When a Ba_Cs center in Cs2SO4 (No. 62) (Wyckoff position 4c at (0.01, 0.25, 0.2)) is calculated with r2SCAN with HSE06 band edges (remark: further charges may be stable), the emission width at 300 K (hole capture at charge 0) is 1.19 eV.